Computed values

## HfWN2 (space group P-3m1), (10-10) surface, 5.0 Å film
SevenNet-0 (machine-learned potential) results
surface energy γ: 0.6 J m⁻²